{"formula": "SrCd2As2", "sg": "P-3m1", "xc": "GGA-PBEsol", "volume [Å3/atom]": 25}
{"formula": "Cs₂NaYCl₆", "sg": "Fm3̄m", "xc": "TASK", "remark": "doubtful", "hole eff. mass (directional harmonic avg.) [m0]": 2.057}
{"formula": "α-Sn", "sg": "Fd3̄m", "case": "-1.2% biaxial strain in the (111) plane", "xc": "r²SCAN+rVV10", "N(E) within ~0.2 eV of EF [states/eV per atom]": 0.027, "strain energy Es [meV per atom]": 3.207, "average in-plane stress (tensile positive) [GPa]": -1.248}
{"formula": "ordered Ge₀.₇₅Si₀.₂₅", "sg": "P4̄m2", "case": "+1.5% uniaxial strain along [001]", "xc": "GGA-PBE", "remark": "doubtful: the gap is so narrow that the bands may be crossed or inverted", "calculated Eg [eV]": 0.1}